DFT results

optB88-vdW//r²SCAN+rVV10 predicts that the reaction Hf(NMe2)4 → HfC8H24N4(H)* (in which the surface's O-H bond parts, with what it took from the surface in brackets; Hf(NMe2)4 = tetrakis(dimethylamido)hafnium) at a full inhibitor layer of butyl(dimethylamino)dimethylsilane (bound by SiMe2(nBu)(NMe2) + H* → SiC6H15* + C2H7N; 2.5 per nm²), less one molecule per cell, on amorphous HfO$_2$ with 6.7 OH/nm² (1.19 nm² surface unit cell) (remark: not checked against measurements; one patch of a glass that a learned potential made) has an E$_{TS}$ relative to the separated reactants of -0.72 eV, an activation energy E$_a$ referenced to the adsorbed state of 0.11 eV and a reaction energy with the products still adsorbed, referenced to the separated reactants of -1.83 eV. r²SCAN+rVV10 predicts that the reaction [C6H12BO2]* + MoCl5 → Cl* + [C6H12BO2]MoCl4* at a full inhibitor layer of pinacolborane (bound by HBpin → BC6H12O2* + ½ H2; 2.7 per nm²) on bare W(110) (1.48 nm² cell) (remark: not checked against measurements; the top may be a constrained point on the way into the layer; the top may be too high) has an E$_{TS}$ relative to the separated reactants of -0.10 eV.